Simulation summary

compound, symmetry, theory, surface energy [J/m2]
RbWO3(211), Pm-3m, r²SCAN, 0.85